Computed values

According to DFT-PBEsol, orthorhombic IrCa₂O₄ (#65) has a Debye temperature from elastic constants of 433.4 K. According to DFT-PBEsol, orthorhombic HfSr₂Te₄ (#55) has a Debye temperature from elastic constants of 179.4 K. At the PET-MAD-S 1.6 (machine-learned potential) level, orthorhombic GaAlPd₂Mg₆ (#25) shows a Debye temperature from elastic constants of 335.5 K. According to DFT-PBEsol, KMnCl3 (P21/m) (remark: not the ground state) has a Debye temperature from elastic constants of 164.4 K.